Calculated properties

Calculations on the reaction O-H* + NbCl5 → O-NbCl4* + HCl (first ligand exchange) on hydroxylated monoclinic HfO2(-111) surface bearing 2.3 terminal OH and 2.3 bridging OH per nm² (1.31 nm² supercell) with r2SCAN+rVV10 (remark: a surface atom is also pulled from its site; other bonds change too) yield an E_HOMO (slab, vs. vacuum, after reaction, any gas product removed) of -7.35 eV, a vacuum-referenced LUMO level of the slab after the step and desorption of any gaseous product of -4.33 eV and a post-step minus pre-step surface dipole moment per cell (outward positive, any released gas excluded) of -0.42 e Å. Calculations on the etch step (*Ge)GeH3 → *GeH + GeH2(g) (GeH2 leaving; once the site has reacted with 2 H2) on H/Ge(110) at a coverage of one H on every top-layer Ge atom (1.36 nm² surface cell) with r2SCAN+rVV10 (remark: its k-points omit Γ, so the gap may be too wide) yield a position of the slab's highest filled level prior to reaction, with the vacuum level set to zero of -4.99 eV and a position of the slab's lowest empty level prior to reaction, with the vacuum level set to zero of -2.87 eV. Calculations on the reaction O-H* + SiMe(NMe2)3 → O-SiMe(NMe2)2* + HNMe2 (first ligand exchange) on a-SiO2 (4.1 OH/nm²) (1.45 nm² supercell) with r2SCAN+rVV10 (remark: one patch of a glass that a learned potential made) yield an ε_HOMO of the starting slab relative to the vacuum level of -8.14 eV, a slab ε_LUMO referenced to the vacuum level (before reaction) of -1.94 eV and an out-of-plane dipole moment change per cell from the starting surface to the transition state (outward positive) of 0.68 e Å. Calculations on the etch step (*N)SiF3 + HF(g) → *NH + SiF4(g) (HF breaking the last Si-N back bond, with a neighbouring group of the surface as the proton's relay; once the site has reacted with 2 HF) on amorphous Si3N4 surface terminated with 4.3 NH2 and 4.3 NH per nm² (Si center with bond distances of 1.58, 1.58 and 1.58 Å to F and 1.67 Å to N before reaction, 1.67 Å bond cleaved, 1.16 nm² simulation cell) with r2SCAN+rVV10 (remark: its edge-sharing tetrahedra may be unusually reactive; one patch of a glass that a learned potential made; one site of one small amorphous model; the surface is metastable, as it has a lower form) yield a highest occupied eigenvalue of the reacted slab, referenced to the vacuum level, with no gas-phase products present of -4.49 eV, a vacuum-referenced energy of the slab's lowest unoccupied state after reaction and desorption of any volatile product of -0.84 eV and a post-reaction outward dipole of the simulation cell minus that of the pre-reaction surface (any gas-phase product excluded) of 0.41 e Å.